First-principles data

With HSE06, we obtain for a complex of a vacant Al site and substitutional Hf on the Al site in wurtzite AlN (in its lowest form at each charge) (remark: not checked against measurements) a (-1/-2) charge transition level above the VBM at -1.5% hydrostatic volume change of 2.473 eV, a (-1/-2) charge transition level above the VBM at +1.5% hydrostatic volume change of 2.454 eV, a (-1/-2) charge transition level above the VBM at -2% biaxial strain in the (001) plane of 2.783 eV, a (-1/-2) charge transition level above the VBM at +2% biaxial strain in the (001) plane of 2.162 eV, a thermodynamic transition level (-1/-2) relative to the valence band maximum, uniaxial stress along [100] giving -1% strain, energetically preferred orientation of 2.523 eV and a thermodynamic transition level (-1/-2) relative to the valence band maximum, uniaxial stress along [100] giving +1% strain, energetically preferred orientation of 2.392 eV.

Calculations on a complex of H at an interstitial site and substitutional O on the C site in 4H-SiC (in its lowest form at each charge) with HSE06 (remark: its two charges lie on unlike sites or axes; not checked against measurements) yield a (+1/-1) charge transition level above the VBM at -1.5% hydrostatic volume change of 2.941 eV, a (+1/-1) charge transition level above the VBM at +1.5% hydrostatic volume change of 2.911 eV, a (+1/-1) charge transition level above the VBM at -2% biaxial strain in the (001) plane of 2.710 eV, a thermodynamic transition level (+1/-1) relative to the valence band maximum, uniaxial stress along [100] giving -1% strain, energetically preferred orientation of 2.824 eV and a thermodynamic transition level (+1/-1) relative to the valence band maximum, uniaxial stress along [100] giving +1% strain, energetically preferred orientation of 2.942 eV.

Calculations on substitutional C on the O site in monoclinic HfO₂ (#14) (in its lowest form at each charge) with HSE06 (remark: the supercell may bias an open shell's anisotropy; not checked against measurements) yield a (+3/+1) charge transition level above the VBM at -1.5% hydrostatic volume change of 2.917 eV, a (+3/+1) charge transition level above the VBM at +1.5% hydrostatic volume change of 2.874 eV, a (+3/+1) charge transition level above the VBM at -2% biaxial strain in the (001) plane of 2.973 eV, a (+3/+1) charge transition level above the VBM at +2% biaxial strain in the (001) plane of 2.873 eV, an ε(+3/+1) − E_VBM under [100] uniaxial stress at -1% strain of 2.917 eV and an ε(+3/+1) − E_VBM under [100] uniaxial stress at +1% strain of 2.849 eV.

With HSE06, we obtain for antisite N on the Si sublattice in beta-Si₃N₄ (in its lowest form at each charge) (remark: the supercell may bias an open shell's anisotropy; not checked against measurements) a (0/-1) charge transition level above the VBM at -1.5% hydrostatic volume change of 2.459 eV, a (0/-1) charge transition level above the VBM at +1.5% hydrostatic volume change of 2.084 eV, a (0/-1) charge transition level above the VBM at -2% biaxial strain in the (001) plane of 2.860 eV, a (0/-1) charge transition level above the VBM at +2% biaxial strain in the (001) plane of 1.632 eV, a thermodynamic transition level (0/-1) relative to the valence band maximum, uniaxial stress along [100] giving -1% strain, energetically preferred orientation of 2.354 eV and a thermodynamic transition level (0/-1) relative to the valence band maximum, uniaxial stress along [100] giving +1% strain, energetically preferred orientation of 2.145 eV.